Within PBEsol, the (110) surface of Mn2Ag2AsS6 (C2/m) (15.2 Å film) (remark: not the ground state) is found to have a computed band gap of 0.0 eV.
A nanosheet of monoclinic Hf3TaS2Se6 (P2/m) (N = 2 layers) was studied in r²SCAN+D3(BJ), where its average nearest-neighbour interatomic distance equals 2.582 angstrom, its thickness t measured between outermost atomic centres equals 9.419 angstrom and its mean interlayer spacing ⟨d⟩ equals 6.163 angstrom.
Au substituting for Cd in CdInPS (R3m) (1 in 7) was studied in PBEsol (remark: doubtful), where its net spin magnetic moment per cell equals 0.141 μ_B and its largest atomic spin magnetic moment equals 0.024 μ_B.
the tetragonal Y3Co2Ni (110) surface (P4/mmm) (4.7 Å thick layer) was studied in r²SCAN+rVV10 (remark: doubtful), where its density of states within about 0.2 eV of the Fermi energy equals 0.646 states/eV per atom.